First-principles data

Ti5Te (space group Cmmm), (100)-oriented surface, film thickness 6.0 Å | PBEsol+DMFT | theoretical energy band gap: 0.00 eV